DFT results

Ca1 Co1 N2 Sr1 (C2/m) by r²SCAN => net magnetic moment μ 0.00 μ_B/atom
In1 La1 O3 (Imma) by r2SCAN shifted to the HSE06 gap => optical absorption edge at 1 μm⁻¹ (direct transitions only) 4.67 eV, theoretical absorption onset energy minus bandgap 0.45 eV, optical absorption edge at 10 μm⁻¹ (direct transitions only) 5.35 eV, optical absorption coefficient for vertical transitions at a wavelength of 589 nm 0.00 per μm, photovoltaic efficiency limit of a 0.5 μm film from direct optical transitions 0.0 %
Fr1 La1 Te4 (P4/nbm) by r2SCAN+rVV10 => Fr-site V_zz -15.0 ×10²¹ V/m², Fr-site field-gradient asymmetry parameter 0.00, La-site V_zz 2.09 ×10²¹ V/m², La-site field-gradient asymmetry parameter 0.00, modulus of the lanthanum nuclear quadrupole coupling e²Qq/h 10.4 MHz, maximum lanthanum nuclear quadrupole resonance (NQR) frequency 2.23 MHz
Br6 Mn1 Tl3 (P-1) by r2SCAN+U+rVV10 => electron effective mass m_e* (5° off the b-axis) 0.77 m_0, effective electron mass at 7° to the a direction 1.4 m_0, electron mass 6° off the ab-plane normal 3.0 m_0
H6 Os1 Sr2 (Fm-3m) by HSE => theoretical band gap 3.68 eV
Nb4InGeC2 (P-6m2) by r²SCAN => electron occupation of the 4d subshell per niobium atom 4.1, occupied Nb 4d band centre relative to E_F -3.24 eV, electron occupation of the 5s subshell per indium atom 1.1, occupied In 5s band centre relative to E_F -5.98 eV, electron occupation of the 5p subshell per indium atom 2.1, occupied In 5p band centre relative to E_F -3.21 eV
Al1 Fe2 Ga1 Ni2 Ti2 (P-4m2) by r²SCAN => Fe-site V_zz -0.15 ×10²¹ V/m², Fe-site field-gradient asymmetry parameter 0.46, Ni-site V_zz -0.59 ×10²¹ V/m², Ni-site field-gradient asymmetry parameter 0.87, modulus of the nickel nuclear quadrupole coupling e²Qq/h 2.32 MHz, maximum nickel nuclear quadrupole resonance (NQR) frequency 1.30 MHz
VRh6Ga5 (Cmmm) by r²SCAN => bulk resistivity times mean free path along the axis where the product is largest 24.2 ×10⁻¹⁶ Ω m²